DFT results

LDA predicts that a bilayer of MoSSe (Se-Mo-S from the bottom) on MoSe2 sliding from AbA BcB to AbA CaC stacking (sites lettered from the bottom, anions in capitals, strained to a common lattice) (remark: not checked against measurements) has a maximum interlayer shear stress τ_max (from AbA CaC stacking) of 601 MPa. LDA predicts that a bilayer of H-WSTe (S-W-Te from the bottom) on WSe2 sliding from AbA BcB to AbA CaC stacking (sites lettered from the bottom, anions in capitals, strained to a common lattice) (remark: not checked against measurements) has a peak interlayer shear stress (out of AbA BcB stacking) of 717 MPa. LDA predicts that a 0°-twist heterobilayer with CdBr2 above InSe shifted laterally from AbbA BcA to AbbA CaB stacking (sites lettered from the bottom, anions in capitals, strained to a common lattice) (remark: not checked against measurements) has a peak interlayer shear stress (out of AbbA BcA stacking) of 259 MPa. r²SCAN+rVV10 predicts that a parallel bilayer of MoSe2 sliding from AbA BcB to AbA CaC stacking (at -2% biaxial strain, sites lettered from the bottom, anions in capitals) (remark: not checked against measurements) has a τ_max for interlayer sliding of 407 MPa, a 2D elastic coefficient C11 for an individual layer of 139.7 N/m and a 2D elastic coefficient C12 for an individual layer of 30.8 N/m. r²SCAN+rVV10 predicts that antiparallel BL PtSe2 in the AbC AcB → AbC BaC sliding transition (at +2% biaxial strain, sites lettered from the bottom, anions in capitals) (remark: not checked against measurements) has a τ_max for interlayer sliding of 541 MPa, a 2D elastic coefficient C11 for an individual layer of 76.8 N/m and a 2D elastic coefficient C12 for an individual layer of 17.3 N/m. r²SCAN+rVV10 predicts that a 0°-twist heterobilayer with SnS2 above GaS shifted laterally from AbbA BcA to AbbA CaB stacking (sites lettered from the bottom, anions in capitals, strained to a common lattice) (remark: not checked against measurements; the shear stress is rough) has a peak interlayer shear stress (out of AbbA BcA stacking) of 305 MPa. LDA gives a 0°-twist heterobilayer with ZrSe2 above GaSe shifted laterally from AbbA BcA to AbbA CaB stacking (sites lettered from the bottom, anions in capitals, strained to a common lattice) (remark: not checked against measurements) a peak interlayer shear stress (out of AbbA BcA stacking) of 451 MPa. LDA predicts that an antiparallel vdW heterojunction of 1L SnSe2 on 1L ZrSe2 during interlayer slip from AbC-AcB to AbC-BaC (sites lettered from the bottom, anions in capitals, strained to a common lattice) (remark: not checked against measurements) has a peak interlayer shear stress (out of AbC AcB stacking) of 476 MPa. r²SCAN+rVV10 predicts that a 0°-twist heterobilayer with PtS2 above GaS shifted laterally from AbbA BcA to AbbA CaB stacking (sites lettered from the bottom, anions in capitals, strained to a common lattice) (remark: not checked against measurements; the shear stress is rough) has a peak interlayer shear stress (out of AbbA BcA stacking) of 405 MPa. r²SCAN+rVV10 predicts that a parallel GaSe bilayer along the AbbA BccB → AbbA CaaC sliding path (sites lettered from the bottom, anions in capitals) (remark: not checked against measurements; the shear stress is rough) has a τ_max for interlayer sliding of 266 MPa.